Calculated properties

[r²SCAN] an extra Ni atom in amorphous SiO2 of low density, charge +1, mean over cells' lowest sites (remark: this method missed its lab check; the glass is a bond-switching model): shortest Ni–X distance (X = any atom) = 2.02 Å
[r²SCAN] an extra Ni atom in amorphous La2O3, charge +1, mean over cells' lowest sites (remark: this method missed its lab check; a learned potential made the glass): shortest Ni–X distance (X = any atom) = 1.86 Å